{"compound": "Al3Ni5", "space_group": "Cmmm", "system": "0.2 at.% Al excess, a < b", "method": "PBEsol + dilute-defect thermodynamics", "remark": "the same calculation in r2SCAN missed its lab check on diffusion in compounds; a lower path may exist; a lower form of the defect may exist", "total effective activation energy Q_a for diffusion parallel to the a axis by the Ni antisite/vacancy defect pair at 300 °C, sum of formation and migration terms [eV]": 4.79}